At the SevenNet-l3i5 (machine-learned potential) level, Ga4SnGe3Se4 (#8) (remark: doubtful: it includes the strain energy of another functional's geometry) shows an energy of mixing from GaGeSe and GaSnSe in the R-3m structure of 0.607 meV/atom.
At the r2SCAN+D3(BJ) level, Ga2SnGeSe2 (Cm) (remark: doubtful: it includes the strain energy of another functional's geometry) shows an energy of mixing from GaGeSe and GaSnSe in the R-3m structure of -3.329 meV/atom.